r2SCAN meta-GGA predicts that interstitial H near the interface of SiO₂ on the polar faces of Al₀.₂₅Ga₀.₇₅N (z = 4.8 Å into the Al₀.₂₅Ga₀.₇₅N from interface 2, Al₀.₂₅Ga₀.₇₅N N face (0001̄) against SiO₂, coordination 1 N (q = +1) and 3 Al (q = -1)) (remark: one site in one model; a metastable level in HSE06; the same calculation in HSE06 missed its lab check) has an ε(0/-1) − E_VBM, Al₀.₂₅Ga₀.₇₅N of 1.20 eV.

HSE06 hybrid DFT gives Al vacancy close to the Al₀.₂₅Ga₀.₇₅N(0001)/Al₂O₃ interface (4.1 Å into Al₀.₂₅Ga₀.₇₅N from interface 2, N-face Al₀.₂₅Ga₀.₇₅N (0001̄) / Al₂O₃, 4-fold N coordination) (remark: one site in one model; the defect moves or rebonds away from this site; this method missed its lab check) an ε(+3/0) − E_VBM, Al₀.₂₅Ga₀.₇₅N of 1.00 eV, a CTL (+3/0) depth below the Al₀.₂₅Ga₀.₇₅N CBM of 2.71 eV, a +3/0 trap level above the valence band edge of amorphous Al₂O₃ of 2.05 eV and a (+3/0) charge transition level below the CBM of amorphous Al₂O₃ of 3.39 eV.